Within DFT-PBE, the (100) surface of CoNiB2 (space group C2/m) (7.2 Å film) is found to have a density of states within about 0.2 eV of the Fermi level of 0.624 states/eV per atom. Within r2SCAN+rVV10, MoPI (space group P63mc) is found to have a density of states within about 0.2 eV of the Fermi level of 0.300 states/eV per atom.